{"formula": "amorphous InGaZnO4 of low density (4.75 g/cm³)", "case": "In atom (bonded to 6 O; 2.83 Å from the defect) at interstitial H (charge +1; as a hydroxyl; nearest metals Zn at 2.5 Å, In at 2.6 Å, Zn at 2.6 Å, In at 2.8 Å and In at 3.0 Å)", "xc": "r2SCAN meta-GGA", "remark": "not checked against measurements; a learned potential made the glass; without the cell's charged background, about 0.2 eV higher per unit of positive charge; with the core hole its sign may differ", "initial-state contribution to the In 1s binding energy shift from the average over In atoms in the defect-free film [eV]": 0.89, "ΔE_B(In 1s, initial state) with respect to the same site in the defect-free cell [eV]": 0.51}